Calculated properties

Formula & Space group & Case & Functional & Remark & Result \\
\hline
amorphous InGaZnO_x (In/Ga/Zn molar ratio 2/3/1) & - & O atom (bonded to 2 In, 1 Ga and 1 Zn at 1.84 to 2.48 Å), defect-free, quenched sample 7 & LAK on r2SCAN geometries & such values missed their lab check; a learned potential made the glass & ¹⁷O quadrupole coupling constant (C_Q) -1.90 MHz \\
K atom inserted into amorphous Y$_{2}$Si$_{2}$O$_{7}$ & - & charge +1, mean over cells & r2SCAN+rVV10 on r2SCAN geometries & not checked against measurements; a learned potential made the glass; a lower path may be missing & ΔE‡ for 10 Å migration from the lowest-energy site 3.56 eV \\
Si$_{2}$N$_{2}$O (amorphous, surface groups per nm²: 1.7 NH$_{2}$, 3.4 OH, 3.4 NH) & - & etch step (*NH)2(*O)Si(OH) + HF(g) + NH3(g) → (*NH)(*O)SiF(OH) + *NH2 + NH3(g) (HF breaking the Si-N back bond, with NH3 as the proton's relay), at the Si that starts bonded to O at 1.62, O at 1.66, N at 1.70 and N at 1.73 Å, whose 1.73 Å bond breaks, 1.18 nm² cell & RPBE//r2SCAN+rVV10 & not checked against measurements; a proton is already shared or passed in the adsorbed state; one patch of a glass that a learned potential made; one site of one small amorphous model; the surface is metastable, as it has a lower form & combined adsorption energy E$_{ads}$ of both molecules in the pre-reaction complex (negative if favourable) -0.97 eV \\
elementary step cyclo[CH$_{2}$CH$_{2}$CH$_{2}$CH$_{2}$CH]* → cyclo[CH$_{2}$CH$_{2}$CH$_{2}$CHCH]* + H* on D0₂₃-type ZrAl$_{3}$(110) with Al termination & - & - & rev-vdW-DF2 & this method missed its lab check & forward activation barrier from the adsorbed reactant 0.98 eV \\
acidic hydrolytic cleavage of the Ge-Ge linkage in the Ge cluster model GeH(OH)$_{2}$-GeH$_{3}$ with aqueous H$_{3}$O⁺ & - & 3 further explicit waters, etchant at 1 mol/L, direct path with no adduct & ωB97M-V/SMD//B3LYP-D4 & this method missed its lab check; the change with temperature is unreliable; probably too high, as the hydronium must stay beside the bond; ωB97M-V's barriers for Ge and SiGe are far above those from measured etch rates & Gibbs energy of activation at 80 °C taken as the largest increase from the reactants or any preceding minimum 205.8 kJ/mol; common logarithm of the transition-state theory (TST) rate per bond per second in 1 molar etchant at 80 °C -17.6; Gibbs energy of activation at 160 °C taken as the largest increase from the reactants or any preceding minimum 223.9 kJ/mol; common logarithm of the transition-state theory (TST) rate per bond per second in 1 molar etchant at 160 °C -14.0 \\
Si-substituted perovskite BaZrO$_{3}$ (1 Si on Zr sites per 8 formula units) & - & stress-free, space group Cm, pseudocubic axes a ≤ b ≤ c, single domain at 0 K and fixed strain & r2SCAN+rVV10 with PBEsol's Born charges and ε∞ & not checked against measurements; functionals disagree on how polar it is; seems to include a switch that may be irreversible; the cell is polar, so this may be a frozen ferroelectric's response; its symmetry isn't settled & ε$_{r}$ along b between E = −1 and +1 MV/cm 95.4; field-induced polarization at 1 MV/cm along the b axis, for the stiffer field polarity 3.80 μC/cm2; volumetric capacitive energy density at 1 MV cm⁻¹ along b, for the field sign giving the smaller induced polarization 1.86 J/cm³; ΔP$_{b}$ from 0 to 1 MV/cm (E ∥ b, softer sense) 12.93 μC/cm2; charged energy density for a b-axis field of 1 MV/cm with the dielectrically softer polarity 1.85 J/cm³ \\
S vacancy plus F close to the interface between amorphous Al$_{2}$O$_{3}$ and a MoS$_{2}$ monolayer & - & 1.5 Å into the monolayer MoS2 from interface 1 & HISS & one site in one model; shallow levels aren't counted & charge state of lowest formation energy for E$_{F}$ at the MoS$_{2}$ monolayer VBM 1 e; most stable charge state for E$_{F}$ at the CBM of single-layer MoS$_{2}$ -1 e \\
wurtzite ZnO & P6$_{3}$mc & Li–Mg complex (LiZn–MgZn), charge 0, spin 1/2, about Cs symmetry, nucleus: O with 4 Zn at 1.95 to 1.99 Å, 3.05 Å from the atom with the most spin, mean of 2 alike & HSE06 hybrid DFT & - & ¹⁷O A-tensor eigenvalue of smallest magnitude 3.88 MHz; principal component of A(¹⁷O) with the second-largest magnitude 3.96 MHz; ¹⁷O HFC principal value A$_{ii}$ (greatest in magnitude) -20.0 MHz; core contribution to the ¹⁷O Fermi contact term 6.81 MHz \\
low-cristobalite SiO$_{2}$(101) carrying 4.9 single (Q³) SiOH groups per 100 Å² & - & reaction O-AlMe2* + iPrOH → O-AlMe(OiPr)* + CH4 (co-reactant's ligand exchange; following O-H* + AlMe3 → O-AlMe2* + CH4; the grafted Al is bonded to one O and one OH of the surface), 1.63 nm² cell & r2SCAN+rVV10 & not checked against measurements & reactant adsorption energy (negative if bound) -1.14 eV; E(separated products) − E(separated reactants) -1.10 eV; final-state energy with the by-product desorbed, referenced to the isolated reactants (best site found) -2.05 eV; reaction energy ΔE from non-interacting reactants to adsorbed products, desorption not included -1.42 eV; desorption energy E$_{des}$ of the gaseous product 0.32 eV \\
a shorted capacitor of tetragonal (P4mm) BaTiO3 (001) between Pt(001) electrodes & - & 17 cation planes thick, ending in BaO, fcc Pt strained to fit the film, abrupt single-domain model, with Ca in place of all the outermost cations at its top interface, polarized away from the top interface, planes counted from the interface that the polarization points away from & r2SCAN+rVV10 & not checked against measurements & layer-projected DOS at the Fermi energy, cation layer 1 0.011 per eV per cation; layer-projected DOS at the Fermi energy, cation layer 2 0.033 per eV per cation; layer-projected DOS at the Fermi energy, cation layer 3 0.00039 per eV per cation; layer-projected DOS at the Fermi energy, cation layer 4 0.0018 per eV per cation; layer-projected DOS at the Fermi energy, cation layer 5 1.8e-05 per eV per cation; layer-projected DOS at the Fermi energy, cation layer 6 0.00013 per eV per cation \\
IrAl & Pm$\bar{3}$m & freestanding [100]-oriented nanowire, 2.44 nm in diameter,, 104 atoms per repeat, as Al52Ir52, 300 K, current along the wire & r2SCAN meta-GGA & not checked against measurements & ballistic conductance G with a rigid -0.2 eV shift of the Fermi level 35.4 G₀; ballistic conductance G with a rigid -0.1 eV shift of the Fermi level 32.9 G₀; ballistic conductance G with a rigid +0.1 eV shift of the Fermi level 28.5 G₀; ballistic conductance G with a rigid +0.2 eV shift of the Fermi level 27.8 G₀ \\
Si$_{2}$H$_{6}$* → SiH$_{3}$SiH$_{2}$* + H* on Mo(321) precovered with 6.3 I/nm² & - & 1.11 nm² cell & harmonic transition-state theory on RPBE//rev-vdW-DF2 & the layer rearranges into a higher form than its reference, and a lower one may exist; an adsorbate has partly split; an adsorbed state may be short-lived; it may split as it lands; the saddle is mainly another motion than the bond's breaking & log10(k$_{f}$/s⁻¹) at 200 °C 11.7; log10(k$_{f}$/s⁻¹) at 300 °C 12.0; log10(k$_{f}$/s⁻¹) at 400 °C 12.2 \\